Simulation summary

Q: What does PBE+D3 give for rhombohedral BiAlO3 (R3c) (remark: doubtful: it includes the strain energy of another functional's geometry)?
A: The ΔE_f is -2.0 eV/atom.